First-principles data

DFT (r2SCAN) predicts that an ordered alloy with Si on 1 of 8 Ge sites in Ge (Fd-3m) (neutral Ge7Si cell of symmetry P-43m, in shear on (111) along [11-2], other stresses relaxed) has a separation of the neighboring germanium atoms pulled apart most when sheared to 17.5% strain of 2.501 Å, a separation of the neighboring germanium atoms pulled apart most when sheared to 21% strain of 2.511 Å, a separation of the neighboring germanium atoms pulled apart most when sheared to 24.5% strain of 2.518 Å, a separation of the neighboring germanium atoms pulled apart most when sheared to 28% strain of 2.528 Å, a separation of the neighboring germanium atoms pulled apart most when sheared to 29.8% strain of 2.533 Å and a separation of the neighboring germanium atoms pulled apart most when sheared to 31.5% strain of 2.540 Å.